Calculated properties

cubic tantalum(IV) carbide (TaC) [Fm-3m, no. 225], freestanding NW (wire axis ∥ [100], D = 1.01 nm), 32 atoms/cell, cell formula Ta16C16 by PBEsol + non-self-consistent spin-orbit coupling on rescaled r²SCAN geometries → density of states at the Fermi level 0.355 states/(eV atom)
amorphous indium gallium oxide with an atomic In:Ga ratio of 2:1, H atom (neighbours Ga at 1.58 Å (which has 3 O), In at 2.20 Å (5 O); nearest O at 2.54 and 2.65 Å; H at 2.15 Å) at an O vacancy holding two H (charge 0; as two H on metals; the missing O was bonded to 2 In and 2 Ga; nearest metals Ga at 2.0 Å, Ga at 2.0 Å, In at 2.6 Å, In at 2.6 Å and Ga at 3.5 Å) by LAK on r²SCAN geometries (remark: such values missed their lab check, which had only other elements; a learned potential made the glass) → ²H quadrupole coupling constant C_Q 0.083 MHz, η (EFG) 0.11
amorphous indium zinc oxide with an atomic In:Zn ratio of 1:3, O atom (bonded to 1 In and 3 Zn; 3.09 Å from the defect) at interstitial H (charge +1; as a hydroxyl; nearest metals Zn at 2.4 Å, Zn at 2.4 Å, Zn at 2.6 Å, In at 2.6 Å and In at 2.9 Å) by HSE06 on r²SCAN geometries (remark: such values missed their lab check; a learned potential made the glass; the sign means little, as η is near 1) → nuclear quadrupole coupling constant C_Q of ¹⁷O 1.67 MHz
F-covered GaAs(110) at a coverage of 8.9 F atoms/nm², starting from the clean surface, reaction HF(g) → F(surface) + 1/2 H2(g), surface area of 1.35 nm² per cell by r²SCAN+rVV10 (remark: this method missed its lab check on metals; a rebuilt layer, which a real surface needn't reach) → average ΔE of reaction over the coverage range from zero to the present coverage -0.74 eV
cubic gold (Au) [Fm-3m, no. 225], (111)[1-10] shear loading, all other σij = 0 by r2SCAN → d(Au–Au) (most elongated Au–Au bond, shear strain γ = 8.3%) 3.044 angstrom, d(Au–Au) (most elongated Au–Au bond, shear strain γ = 9.4%) 3.066 angstrom, d(Au–Au) (most elongated Au–Au bond, shear strain γ = 10.5%) 3.090 angstrom, d(Au–Au) (most elongated Au–Au bond, shear strain γ = 14%) 3.166 angstrom
Pd(111) surface carrying 5.1 adsorbed oxygen atoms per nm², with no termination before adsorption, surface area of 0.79 nm² per cell by r²SCAN+rVV10 (remark: a rebuilt layer, which a real surface needn't reach; from a provisional projection; its electronic state is in doubt; r2SCAN+rVV10's magnetism here may be an artefact) → average O–Pd ICOHP of added O bonded to 3 Pd -3.22 eV, avg. O-Pd bond order from ICOBI, added O on 3 Pd 0.44
subsurface interstitial B under the Al-terminated θ-CuAl2(001) surface, 1.4 B atoms/nm², most stable site 2.15 to 5 Å deep by rev-vdW-DF2 → maximum host-atom displacement 0.81 angstrom, E_strain(host) 0.90 eV
bare hexagonal La2O3(0001), surface O atom (bonded to 4 La; 0.8 Å below the adsorbate-free surface's top heavy atom) beside reacted XeF2 (split into Xe (on La) and 2 × F (on La)), coverage 0.83 per nm² by PBEsol ΔSCF on r²SCAN+rVV10 geometries (remark: its lab check passed, but had no case like this; the substrate's O line converged slowly; other products may be lower; a little less sure, as it converged slowly) → O 1s core-level shift with respect to the substrate line 0.13 eV
formation of Ga(C2H4)(C2H5)2 and HF from Ga(C2H5)3 and a free F atom via gas-phase abstraction by ωB97X-D3(BJ) → d(C-H) for the reacting bond of reactant 1 1.10 angstrom, C-H Mayer BO (reacting bond, reactant 1) 0.97, Hirshfeld atomic charge on gallium in reactant 1 0.50 e, partial charge on the reacting carbon atom of the first reactant (Hirshfeld) -0.13 e
the reactant complex of the gas-phase protolysis Hf(N(CH3)2)3Cp + HCOOH → Hf(N(CH3)2)2(HCOO)Cp + HN(CH3)2, singlet by ωB97M-V//ωB97X-D3(BJ) (remark: not checked against measurements) → enthalpy minus the summed enthalpies of the isolated reactants, all at 298 K -53.6 kJ/mol
α-Al2O3(0001) hydroxylated to 15.3 bridging OH/nm², reaction O-H* + GeCl4 → O-GeCl3* + HCl (first ligand exchange), in-plane supercell area of 1.37 nm² by transition-state theory on rev-vdW-DF2//r²SCAN+rVV10 (remark: r2SCAN+rVV10 missed its lab check on barriers) → base-10 logarithm of the forward reaction rate constant (s⁻¹) from the adsorbed complex at 300 °C 7.6, base-10 logarithm of the forward reaction rate constant (s⁻¹) from the adsorbed complex at 400 °C 8.3
a-InGaZnO4 (low density, 4.75 g/cc), Ga atom (bonded to 4 O; 3.76 Å from the defect) at two interstitial H from a split H2 (charge 0; as one H on metal and a hydroxyl; the metals nearest to either H are Zn at 1.9 Å, In at 1.9 Å, Ga at 2.4 Å, In at 2.5 Å and Zn at 3.2 Å) by r2SCAN (remark: such values missed their lab check; a learned potential made the glass; the sign means little, as η is near 1) → ⁷¹Ga quadrupole coupling constant (C_Q) -15.5 MHz, η (EFG) 0.95
monoclinic hafnium dioxide, H_i–Ba_Hf, net magnetization 1 μB (q = -2), 0 μB (q = -3) by r²SCAN + one-dimensional multiphonon theory with HSE06 coupling (remark: one charge is never the lowest (negative U); such values missed their lab check badly, and real capture can be far faster) → electron capture cross section by direct multiphonon emission at 300 K for the defect in charge state -2 4.7e-20 cm²
zinc-blende AlAs [F-43m], Te on As's site next to a vacancy of Al, charge -2, atom: Te with 3 Al at 2.63 Å, part of the defect by r2SCAN → net Bader charge on Te in the ground state -1.29 e
bare Ge(100) surface with buckled (asymmetric) dimers ordered p(2×2), reaction SiCl4 → SiCl3* + Cl* (dissociative adsorption), A = 1.28 nm² per surface cell by rev-vdW-DF2//r²SCAN+rVV10 (remark: r2SCAN+rVV10 missed its lab check on barriers) → energy barrier measured from the adsorbed state 0.41 eV, ΔETS with reactants at infinite separation as reference 0.02 eV, reverse reaction barrier 1.34 eV, energetic span δE, max(Ej − Ei) with state j after state i 0.41 eV
Ru interstitial in a-GeO2, Fermi energy at midgap by r²SCAN+rVV10 on r²SCAN geometries (remark: not checked against measurements; a learned potential made the glass; a higher charge may be more stable) → most stable charge state 1 e
cubic gallium monophosphide (GaP) [F-43m, no. 216], P primary knock-on atom (PKA), 144-atom simulation box at 0 K, individual trajectory at recoil energy 20.6 eV, 4 bonded Ga neighbours, impulse along [-0.08 -1 -0.75] at 33° to the direction towards one of them, P atom 3.8 Å forward along the recoil axis and 0.6 Å off it by r²SCAN molecular dynamics → displacement of the primary knock-on atom from its lattice site at 39.56 fs 2.96 angstrom, displacement of the primary knock-on atom from its lattice site at 58.49 fs 3.71 angstrom, displacement of the primary knock-on atom from its lattice site at 86.59 fs 4.51 angstrom, displacement of the primary knock-on atom from its lattice site at 133.3 fs 5.38 angstrom, displacement of the primary knock-on atom from its lattice site at 193.9 fs 5.32 angstrom, displacement of the primary knock-on atom from its lattice site at 289.72 fs 5.71 angstrom
single adatom of Ir at a step of type A (square microfacet) on Ni(111) by transition-state theory on r²SCAN+rVV10 with RPBE's prefactor (remark: this method missed its lab check on barriers) → hopping rate per path for step descent at 25 °C 0.0021 s⁻¹, hopping rate per path for step descent at 100 °C 2.1 s⁻¹, hopping rate per path for step descent at 250 °C 5500 s⁻¹, hopping rate per path for step descent at 400 °C 430000 s⁻¹
pre-reaction complex of the gas-phase protolysis BBr3 + (CH3)3CNH2 → BBr2NHC(CH3)3 + HBr, multiplicity = 1 by PW6B95-D3(BJ)//ωB97X-D3(BJ) (remark: not checked against measurements) → enthalpy minus the summed enthalpies of the isolated reactants, all at 298 K -114.6 kJ/mol
bulk diffusion of S in Ir by r²SCAN+rVV10 (remark: the same calculation in r2SCAN missed its lab check) → migration barrier of the S_Ir–V_Ir complex 2.03 eV
elementary step N2O* → N2* + O* on Cl-covered Rh(111) with 6.0 preadsorbed Cl atoms per nm², in-plane cell area 1.01 nm² by harmonic transition-state theory on RPBE//rev-vdW-DF2 → log₁₀ of the forward rate constant kf (s⁻¹) at 200 °C 2.9, log₁₀ of the forward rate constant kf (s⁻¹) at 300 °C 4.5, log₁₀ of the forward rate constant kf (s⁻¹) at 400 °C 5.6, log10 of the reverse rate coefficient in s⁻¹ per surface site at 300 °C, for unit coverages of the reacting species -10.3, log10 of the reactive sticking coefficient at 300 °C, neglecting site blocking by the layer -11.6
O vacancy near the o-Hf0.5Zr0.5O2(100)/a-Al2O3 interface, 0.8 Å into the orthorhombic Hf0.5Zr0.5O2 from interface 1, total charge +1, reaction: H in the O vacancy → the vacancy + H on a nearby anion by r2SCAN (remark: one path at one site in one model; the products have a lower arrangement; not checked against measurements) → energy difference between final and initial states, E_f − Ei 3.32 eV
elementary step CH3CH2CH2* → CH3CHCH2* + H* at the Co/Si-terminated (110) surface of CoSi2 by harmonic transition-state theory on optB88-vdW//rev-vdW-DF2 (remark: the same calculation in rev-vdW-DF2 missed its lab check on barriers) → log₁₀ of the forward rate constant kf (s⁻¹) at 200 °C 5.1, log₁₀ of the forward rate constant kf (s⁻¹) at 300 °C 6.5, log₁₀ of the forward rate constant kf (s⁻¹) at 400 °C 7.5, log10 of the reverse rate coefficient in s⁻¹ per surface site at 300 °C, for unit coverages of the reacting species 5.3
cubic ordered In0.25Al0.75As [P-43m, no. 215], Co_Al, atomically ordered alloy by r²SCAN with HSE06 band edges (remark: this method missed its lab check on levels) → E_ZPL (electron capture, initial charge 0) 1.61 eV, E_rel (e⁻ capture at q = 0) 0.21 eV, average phonon energy ⟨ħω⟩ for electron trapping at a defect of charge 0 27 meV, lower-bound estimate of the Huang–Rhys parameter S for electron trapping in charge state 0 7.9, classical electron capture barrier ΔEb (initial charge 0) 2.30 eV, luminescence band width at 300 K for capture of an electron by the defect with charge 0 0.26 eV